First-principles data

1. gaseous Mo(NtBu)Me2, name: (tert-butylimido)dimethylmolybdenum: ωB97X-D3(BJ) lowest Hirshfeld spin population on one methyl ligand 0.05, highest Hirshfeld spin population on one methyl ligand 0.06
2. gaseous HfCpMe3⁺, doublet, cation of: (cyclopentadienyl)trimethylhafnium: ωB97X-D3(BJ) lowest Hirshfeld spin population on one methyl ligand 0.01, highest Hirshfeld spin population on one methyl ligand 0.81
3. gaseous Ta(O)Me3⁺, doublet, cation of: trimethyloxotantalum: ωB97X-D3(BJ) lowest Hirshfeld spin population on one methyl ligand 0.02, highest Hirshfeld spin population on one methyl ligand 0.75
4. gaseous In(MeCp)Me2⁺, doublet, cation of: dimethyl(methylcyclopentadienyl)indium: ωB97X-D3(BJ) lowest Hirshfeld spin population on one methyl ligand 0.00, highest Hirshfeld spin population on one methyl ligand 0.04
5. gaseous Al(MeCp)Me2⁺, doublet, cation of: dimethyl(methylcyclopentadienyl)aluminium: ωB97X-D3(BJ) lowest Hirshfeld spin population on one methyl ligand 0.05, highest Hirshfeld spin population on one methyl ligand 0.08